First-principles data

When In on C's site in W2C in P-31m (the lowest of the inequivalent sites) is calculated with RPBE on r²SCAN geometries (remark: not checked against measurements), the solution energy (against bulk In and diamond) is 7.56 eV.

We ran RPBE on r²SCAN geometries on Be on C's site in TiC in Fm-3m (remark: not checked against measurements) and found that its solution energy (against bulk Be and diamond) is 2.63 eV.

We ran DFT (r2SCAN) on Mn on Si's site in Mo3Si in Pm-3n (rich limits set by the pure elements or spontaneous vacancies, ignoring other compounds) (remark: not checked against measurements) and found that its solution energy (Mo-rich, Mn from bulk Mn) is 0.08 eV and its solution energy (Si-rich, Mn from bulk Mn) is 1.40 eV.

When substitutional antimony on the niobium site in niobium(III) nitride in P-6m2 (element-rich limits at μi = μi(pure element) or where a vacancy formation energy reaches zero, other compounds neglected) is calculated with optB86b-vdW on r²SCAN geometries (remark: not checked against measurements), the solution energy (Nb-rich, Sb from bulk Sb) is 5.46 eV and the solution energy (N-rich, Sb from bulk Sb) is 2.79 eV.

We ran PBEsol on r²SCAN geometries on La on Al's site in RuAl in Pm-3m (remark: not checked against measurements) and found that its solution energy (against bulk La and bulk Al) is 2.61 eV.

When Os on N's site in HfN in Fm-3m is calculated with PBEsol on r²SCAN geometries (remark: not checked against measurements), the solution energy (against bulk Os and N2) is 8.77 eV.

When one N2 molecule in amorphous As2Se3 (at one cell's lowest site, centred 3.27 Å from the nearest atom of the undisturbed glass, closest contact N to Se 3.38 Å) is calculated with rev-vdW-DF2 on r²SCAN+rVV10 geometries (remark: not checked against measurements; a learned potential made the glass), the solution energy (from the free gas, negative if bound) is -0.17 eV.

We ran DFT (r2SCAN) on antimony interstitial in amorphous Cu₅₀Ta₅₀ (geometry-optimized from the largest cavities, site average) (remark: not checked against measurements; a learned potential made the glass) and found that its solution energy (against bulk Sb) is 0.63 eV and its solution energy at the easiest hop's saddle (against bulk Sb) is 1.76 eV.

We ran RPBE on r²SCAN geometries on Sc on Ni's site in Ni2Al3 in P-3m1 (rich limits set by the pure elements or spontaneous vacancies, ignoring other compounds) (remark: not checked against measurements; may not be converged with the cell's size) and found that its solution energy (Ni-rich, Sc from bulk Sc) is 3.11 eV and its solution energy (Al-rich, Sc from bulk Sc) is 1.62 eV.

When Pt dissolved interstitially in a-SiCN:H with 39% H (charge state +1, EF at midgap, averaged over the lowest-energy site of each cell) is calculated with HSE06 on r²SCAN geometries (remark: not checked against measurements; the glass is a bond-switching model), the solution energy (against a free Pt atom) is -2.61 eV.

When the bound F–vacancy pair, with the vacancy on the P site, in molybdenum monophosphide in P-6m2 (F neighbouring 6 Mo and 1 P, vacancy creation included, F from HF precursor giving off H₂, P removed to its elemental phase) is calculated with PBEsol on rescaled r²SCAN geometries (remark: not checked against measurements), the solution energy (without zero-point energy) is 4.15 eV and the solution energy (with zero-point energy from r2SCAN) is 4.08 eV.

We ran PBEsol on r²SCAN geometries on substitutional cobalt on the silicon site in zirconium disilicide in Cmcm (energetically preferred site among the inequivalent ones) (remark: not checked against measurements) and found that its solution energy (against bulk Co and bulk Si) is 0.77 eV.

We ran PBEsol on r²SCAN geometries on molybdenum interstitial in amorphous SrTiO₃ (charge state +6, EF at midgap, averaged over the lowest-energy site of each cell) (remark: not checked against measurements; a learned potential made the glass; this method may prefer other sites) and found that its solution energy (against bulk Mo) is 0.21 eV and its solution energy (against a free Mo atom) is -6.90 eV.

We ran DD-PBE0 on r²SCAN geometries on platinum interstitial in amorphous InGaZnO₄ (charge state +4, EF at midgap, averaged over the lowest-energy site of each cell) (remark: not checked against measurements; a learned potential made the glass) and found that its solution energy (against a free Pt atom) is -4.49 eV.

When substitutional antimony on the nitrogen site in zirconium(III) nitride in Fm-3m (element-rich limits at μi = μi(pure element) or where a vacancy formation energy reaches zero, other compounds neglected) is calculated with optB86b-vdW on r²SCAN geometries (remark: not checked against measurements), the solution energy (Zr-rich, Sb from bulk Sb) is 5.93 eV and the solution energy (N-rich, Sb from bulk Sb) is 8.75 eV.

We ran r²SCAN+rVV10 on rescaled r²SCAN geometries on the bound I–vacancy pair, with the vacancy on the Al site, in nickel monoaluminide in Pm-3m (I neighbouring 8 Ni and 6 Al, vacancy creation included, I from HI precursor giving off H₂, Al removed to its elemental phase) (remark: not checked against measurements) and found that its solution energy (without zero-point energy) is 5.10 eV and its solution energy (with zero-point energy from r2SCAN) is 5.12 eV.

When interstitial Al in NbSi2 in P6222 is calculated with DFT (r2SCAN) (remark: not checked against measurements; it pushes an atom of Si off its site), the solution energy (against bulk Al) is 3.31 eV.

We ran optB86b-vdW on r²SCAN geometries on substitutional gallium on the aluminum site in Ru₂Al₃ in I4/mmm (most stable of the symmetry-inequivalent sites, chemical-potential limits from the pure elements or the onset of spontaneous vacancies, other compounds neglected) (remark: not checked against measurements) and found that its solution energy (Ru-rich, Ga from bulk Ga) is -0.54 eV and its solution energy (Al-rich, Ga from bulk Ga) is 0.58 eV.

When substitutional scandium on the titanium site in titanium trialuminide in I4/mmm is calculated with RPBE on r²SCAN geometries (remark: not checked against measurements), the solution energy (against bulk Sc and bulk Ti) is 0.31 eV.

We ran DFT (r2SCAN) on substitutional scandium on the zirconium site in zirconium(IV) carbide in Fm-3m (remark: not checked against measurements) and found that its solution energy (against bulk Sc and bulk Zr) is 0.97 eV.

We ran RPBE on r²SCAN geometries on substitutional osmium on the boron site in zirconium boride in P6/mmm (remark: not checked against measurements; may not be converged with the cell's size) and found that its solution energy (against bulk Os and bulk B) is 6.26 eV.

We ran DD-PBE0 on r²SCAN geometries on nickel interstitial in amorphous HfSiO₄ (charge state +2, EF at midgap, averaged over the lowest-energy site of each cell) (remark: not checked against measurements; a learned potential made the glass) and found that its solution energy (against a free Ni atom) is -3.60 eV.

We ran PBEsol on rescaled r²SCAN geometries on interstitial Cl in CoSi in P213 (most stable site, Cl next to 2 Co and 2 Si, host Si displaced off the lattice sites, Cl taken from HCl with release of H2) (remark: not checked against measurements; the small cell strains the interstitial, raising its energy) and found that its solution energy (without zero-point energy) is 9.17 eV and its solution energy (with zero-point energy from r2SCAN) is 9.20 eV.

We ran r²SCAN+rVV10 on r²SCAN geometries on titanium interstitial in amorphous Si₂N₂O (charge state +1, EF at midgap, averaged over the lowest-energy site of each cell) (remark: not checked against measurements; a learned potential made the glass; the guest binds to a flaw of the glass in some cells; the glass settled further in some cells) and found that its solution energy (against bulk Ti) is -0.92 eV and its solution energy (against a free Ti atom) is -5.80 eV.

When substitutional germanium on the nitrogen site in vanadium(III) nitride in P-6m2 (element-rich limits at μi = μi(pure element) or where a vacancy formation energy reaches zero, other compounds neglected) is calculated with RPBE on r²SCAN geometries (remark: not checked against measurements), the solution energy (V-rich, Ge from bulk Ge) is 4.93 eV and the solution energy (N-rich, Ge from bulk Ge) is 6.88 eV.

We ran PBEsol on r²SCAN geometries on substitutional chromium on the aluminum site in Ti₂AlC in P6₃/mmc (remark: not checked against measurements) and found that its solution energy (against bulk Cr and bulk Al) is 2.47 eV.

We ran DFT (r2SCAN) on substitutional osmium on the gold site in gold dialuminide in Fm-3m (element-rich limits at μi = μi(pure element) or where a vacancy formation energy reaches zero, other compounds neglected) (remark: not checked against measurements) and found that its solution energy (Au-rich, Os from bulk Os) is 0.62 eV and its solution energy (Al-rich, Os from bulk Os) is -0.84 eV.

When substitutional rhodium on the silicon site in iridium monosilicide in Pnma (element-rich limits at μi = μi(pure element) or where a vacancy formation energy reaches zero, other compounds neglected) is calculated with DFT (r2SCAN) (remark: not checked against measurements), the solution energy (Ir-rich, Rh from bulk Rh) is 1.72 eV and the solution energy (Si-rich, Rh from bulk Rh) is 3.18 eV.

When the bound Br–vacancy pair, with the vacancy on the Ta site, in tantalum heminitride in P-31m (Br neighboring 7 Ta and 4 N, vacancy creation included, reference states: Br₂(g) for added Br, elemental tantalum for removed Ta) is calculated with r²SCAN+rVV10 on rescaled r²SCAN geometries (remark: not checked against measurements), the solution energy (without zero-point energy) is 4.13 eV and the solution energy (with zero-point energy from r2SCAN) is 4.16 eV.

We ran optB86b-vdW on r²SCAN geometries on a magnesium interstitial in tantalum(III) nitride in P-6m2 (remark: not checked against measurements) and found that its solution energy (against bulk Mg) is 9.84 eV.

When iridium interstitial in amorphous Na₂Si₂O₅ (charge state +2, EF at midgap, averaged over the lowest-energy site of each cell) is calculated with HSE06 on r²SCAN geometries (remark: not checked against measurements; a learned potential made the glass), the solution energy (against a free Ir atom) is -3.79 eV.

We ran PBE0-D3(BJ) on r²SCAN+rVV10 geometries on one Ar atom in amorphous GeSe (at one cell's lowest site, centred 2.19 Å from the nearest atom of the undisturbed glass, closest contact Ar to Se 3.14 Å) (remark: not checked against measurements; a learned potential made the glass; bonds of the glass change) and found that its solution energy (from the free gas, negative if bound) is 0.27 eV.